DFT results

Task: estimate the DFT (PBEsol) result for PtPd8 (I4/mmm).
Answer: density of states within about 0.2 eV of the Fermi level 2.103 states/eV per atom

Task: estimate the TASK result for a (100)-oriented surface of tetragonal CaTi2Ir2 (#139) (t_film = 6.3 Å).
Answer: density of states within about 0.2 eV of the Fermi level 0.777 states/eV per atom

Q: What does hybrid DFT (HSE06) give for tetragonal RuPtNiAl3 (#99)?
A: The density of states within about 0.2 eV of the Fermi level is 0.216 states/eV per atom.

Q: What does hybrid DFT (HSE06) give for a (100)-oriented surface of monoclinic PdAu3In2 (#12) (t_film = 12.0 Å)?
A: The density of states within about 0.2 eV of the Fermi level is 0.245 states/eV per atom.

Task: estimate the hybrid DFT (HSE06) result for orthorhombic Ir3Ni (#47).
Answer: density of states within about 0.2 eV of the Fermi level 0.832 states/eV per atom and mean Fermi velocity 4.633 10⁵ m/s

Task: estimate the optPBE-vdW result for a (110) surface slab of RuPtNi2Al2 (with a thickness of about 8 Å).
Answer: density of states within about 0.2 eV of the Fermi level 0.756 states/eV per atom

Q: What does HSEsol give for tetragonal SrLa3Zn2 (#123)?
A: The density of states within about 0.2 eV of the Fermi level is 1.013 states/eV per atom.

Task: estimate the hybrid DFT (HSE06) result for a (100) surface slab of CaIr2GaSi (approximately 8 Å thick, indexed in the ordered unit cell, with La on the outermost Ca sites) (remark: doubtful).
Answer: density of states within about 0.2 eV of the Fermi level 0.278 states/eV per atom

Task: estimate the DFT (PBEsol) result for a (11-20)-oriented surface of rhombohedral CaMgAu4In2 (#166) (t_film = 7.1 Å).
Answer: density of states within about 0.2 eV of the Fermi level 0.474 states/eV per atom

Q: What does DFT (PBEsol) give for a (0001)-oriented surface of rhombohedral Ru (#166) (t_film = 17.1 Å)?
A: The density of states within about 0.2 eV of the Fermi level is 0.984 states/eV per atom.

Task: estimate the r2SCAN+rVV10 result for a (001)-oriented surface of cubic NiSeS (#198) (t_film = 14.2 Å).
Answer: density of states within about 0.2 eV of the Fermi level 0.703 states/eV per atom

Q: What does TM give for a (100)-oriented surface of tetragonal MgLaCu2Al (#119) (t_film = 4.1 Å) (remark: doubtful)?
A: The density of states within about 0.2 eV of the Fermi level is 0.967 states/eV per atom.

Q: What does DFT (r2SCAN) give for a (11-20)-oriented surface of trigonal PdAg5Sn2 (#156) (t_film = 4.6 Å)?
A: The density of states within about 0.2 eV of the Fermi level is 0.338 states/eV per atom.

Q: What does MS0 give for orthorhombic Sn2Ge3C (#44)?
A: The density of states within about 0.2 eV of the Fermi level is 0.116 states/eV per atom.

Task: estimate the hybrid DFT (HSE06) result for a (10-10) surface slab of RuCoCu (about 9 Å thick, with nickel in place of the outermost copper).
Answer: density of states within about 0.2 eV of the Fermi level 0.355 states/eV per atom, spin polarisation near the Fermi level -18.64 % and largest spin moment on one atom 2.308 μB

Q: What does SG4 give for the (101) surface of TaRu5Si4 (P4/mmm) (5.7 Å film)?
A: The density of states within about 0.2 eV of the Fermi level is 0.849 states/eV per atom.